formula; space group; system; method; remark; result
a free-standing (101) film of 6 cation layers cut from anatase (I41/amd) TiO2; -; 2×1 cell, bare, doped with 1 Ce for Ti per 39 Å² cell, dopants in the middle layers; r2SCAN on r2SCAN+rVV10 geometries; not checked against measurements; "solution energy (taking up fluorite CeO2 and giving off rutile TiO2) 2.063 eV per Ce; abs. change in face-to-face E_vac offset (doped vs. undoped) 0.03 eV"
beta-Si3N4; P63/m; Al on Si's site next to Si on N's site, charge +1, spin 1/2, on the N site with 3 Si at a mean 1.73 Å, about C1 symmetry; HSE06; this charge is never the stable one; "integrated spin density summed over all Al sites 0.10 electrons; integrated spin density summed over all N sites 0.32 electrons; integrated spin density summed over all Si sites 0.58 electrons"
amorphous Ga-Zn oxide (Ga:Zn = 2:1); -; "Zn atom (neighbours O at 1.86, 2.00, 2.09 and 2.29 Å; nearest metal Ga at 2.85 Å; 3.85 Å from the defect) at an O vacancy (charge +2; the missing O was bonded to 2 Ga and 2 Zn; nearest metals Ga at 2.1 Å, Ga at 2.3 Å, Zn at 2.4 Å, Zn at 2.7 Å and Ga at 3.6 Å)"; r²SCAN; "such values missed their lab check; a learned potential made the glass; the sign means little, as η is near 1"; "⁶⁷Zn NQCC (C_Q) -34.7 MHz; η (EFG) 0.90"
interstitial H in amorphous In-W-Zn oxide (In:W:Zn = 3:1:2); -; 155-atom sample no. 1, Fermi level at the conduction band minimum, against ½H2; r²SCAN; "a learned potential made the glass; not checked against measurements"; "defect formation energy at the lowest-energy site, q = +1 -0.73 eV; formation energy at the energetically preferred site for net charge -1, taking only the hydride form for the -1 state 0.29 eV"